Within r²SCAN, PbTa2O6 (P4/mmm) (+2.25% uniaxial strain along [001]) is found to have a theoretical band gap of 2.4 eV.